- orthorhombic AlGa5P4Sb2 (Pmm2, #25), -1.5% biaxial strain in the (001) plane: B1WC computed bandgap energy 1.06 eV
- monoclinic SnZnLi2STe3 (Cm, #8): AM05 (remark: doubtful: it includes the strain energy of another functional's geometry) formation energy per atom -0.58 eV atom⁻¹